formula; space group; system; theory; result
Ga3PAs2; Imm2; -; PBE+D3; formation energy from the elements -0.38 eV per atom
Pt2Al3; P-3m1; (10-10) surface, 14.6 Å film; PBEsol; density of electronic states g(E) within roughly 0.2 eV on either side of the Fermi level 0.232 states/eV per atom